{"compound": "LuHfCu4", "space_group": "P4/mmm", "method": "a learned potential, on a structure that the potential relaxed and DFT didn't", "MLIP-relaxed volume (no DFT relaxation) [Å3/atom]": 15.65, "ΔE_f with both energy and relaxation from an ML potential instead of DFT [eV atom⁻¹]": -0.157, "ML-potential decomposition energy (negative if stable, structure relaxed by the potential and not by DFT) [meV atom⁻¹]": 41}
{"compound": "negatively charged NV center with three back tin atoms in cubic SiC strained by (−2%, −2%, −2%) at ¹³C and ²⁹Si abundances of 3.9% and 0.5%", "method": "VASP (PBE) and PyCCE", "contact hyperfine parameter a for ¹³C on site C1 [MHz]": 81.6, "nuclear memory count per defect centre": 0.462, "Ramsey decay time [µs]": 2.20}
{"compound": "GaSbO4 (gallium antimonate)", "space_group": "I41md", "method": "DFT-HSE06", "calculated direct band gap [eV]": 2.91}
{"compound": "TiCoAs", "space_group": "Pnma", "method": "DFT-r2SCAN", "D_calc [g/cc]": 7.57, "energy above the convex hull of competing phases [meV atom⁻¹]": 95, "E_coh per atom [eV atom⁻¹]": 4.86, "total DOS at the Fermi energy [per eV per atom]": 0.19}